{"compound": "CsSrBr3", "space_group": "P1", "method": "GW (G0W0 from PBE)", "theoretical Eg^dir [eV]": 6.484}
{"compound": "InGaO₃", "space_group": "R3̄, #148", "system": "(0001) biaxial strain, ε = +1%", "method": "DFT (PBE)", "remark": "without LO-TO splitting", "top zone-centre optical mode [cm-1]": 598}